First-principles data

H-passivated Si(111) with a single H on every outermost Si atom, reaction Si-H* + InMe3 → Si-InMe2* + CH4 (ligand exchange on a hydrogen-ended surface), 1.15 nm² supercell; r²SCAN+rVV10; product bond length r(In–Si) for the newly formed bond: 2.60 angstrom